Calculated properties

1. La6LuScO2 in Fm-3m, +0.5% biaxial strain in the (001) plane: r2SCAN theoretical energy band gap 0.00 eV
2. NaMnSb in P4/nmm: HSE06 theoretical energy band gap 1.72 eV
3. Cs<sub>2</sub>TeCl<sub>4</sub>I<sub>2</sub> in I4/mmm: LDA theoretical energy band gap 1.72 eV
4. Cd3Sn2Te5 in C2/m: rev-vdW-DF2 theoretical energy band gap 0.00 eV
5. TaRe<sub>3</sub>S<sub>4</sub>Se<sub>4</sub> in P3m1: HSE06+D3(BJ) theoretical energy band gap 0.00 eV
6. Cd<sub>2</sub>PbS<sub>2</sub>Te in Imm2, lattice parameters set to Cd<sub>2</sub>HgS<sub>2</sub>Te values: r2SCAN theoretical energy band gap 1.30 eV
7. YScSi<sub>2</sub>O<sub>7</sub> in C2: HSE06 theoretical energy band gap 6.69 eV
8. Cs<sub>4</sub>AuCuAs<sub>2</sub> in C2/m, -0.75% [100] uniaxial strain: HISS theoretical energy band gap 1.71 eV
9. SrGdAu2Ga2 in P-3m1: LDA+U theoretical energy band gap 0.00 eV
10. ordered Hg<sub>0.5</sub>Zn<sub>0.5</sub>Te in P-4m2: HSE06 theoretical energy band gap 0.82 eV
11. AgRuGa in Pmmm: HSE06 theoretical energy band gap 0.00 eV
12. Cs<sub>4</sub>CuAg<sub>3</sub>Po<sub>4</sub> in I-42m: HSE06 theoretical energy band gap 1.00 eV